| Formula | Space group | Case | Method | Lowest zone-centre optic mode frequency (negative when imaginary) [cm-1] |
|---|---|---|---|---|
| Ca3PN3 | P4/mmm | cell parameters taken from Ca3BN3 | HSE06 | -660.1 |